We ran HSE on Pb$_{Mg}$ in Ge$_{2}$MgRu$_{2}$ (I4/mmm, #139) (substitution level 1/5) (remark: doubtful: it includes the strain energy of another functional's geometry) and found that its substitution energy is 1.4 eV.
When SrMgLaIn (F-43m) is calculated with r2SCAN+rVV10, the calculated band gap is 0.0 eV.
We ran GGA-PBEsol on Se$_{Bi}^{0}$ in BiCu$_{2}$InSe$_{4}$ (I-42m, #121) (32-site supercell, all Δμ = 0 relative to the elemental phases) and found that its formation energy is 1.4 eV.
We ran r²SCAN on AgAu$_{4}$Sr$_{2}$Zn$_{3}$ (C222, #21) and found that its density of states within about 0.4 eV of the Fermi level is 0.365 states/eV per atom.
When a (0001)-oriented film of dihafnium selenide (approximately 12 Å thick, with Ti on the outermost Hf sites) is calculated with MS1, the calculated band gap is 0.0 eV.
When CrRhTi$_{2}$(110) (P4/mmm, #123) (4.2 Å thin film) is calculated with GGA-PBEsol, the density of states within about 0.2 eV of the Fermi level is 1.499 states/eV per atom.
We ran HISS on Cu$_{3}$Pt$_{5}$ (R-3m, #166) and found that its density of states within about 0.4 eV of the Fermi level is 0.415 states/eV per atom.
We ran HSE on In$_{Al}$ (next to 3 P and 1 Si) in AlPSi (P3m1, #156) (substitution level 1/18) and found that its substitution energy is 0.8 eV.
When a neutral N vacancy (site 4 of 6) in W2MoAl3N6 (P3m1) (48-atom cell) is calculated with HSE, the largest spin moment on one atom is 0.918 μB.
When Al$_{5}$GaNi$_{6}$ (Cmmm, #65) is calculated with r²SCAN, the density of states within about 0.4 eV of the Fermi level is 0.436 states/eV per atom.
We ran GGA-PBEsol on V$_{Mn}^{0}$ (4-fold site) in Mn$_{7}$O$_{12}$Y (Im-3, #204) (supercell of 40 atoms) (remark: not the ground state) and found that its density of states within about 0.4 eV of the Fermi level is 0.344 states/eV per atom, its spin polarisation near the Fermi level is 12.90 %, its net spin moment of the cell is 48.49 μB and its largest spin moment on one atom is 3.491 μB.
We ran DFT-LDA on a sheet of HfSnSe4 (P21/m) (1 layer) and found that its electron affinity is 5.5 eV.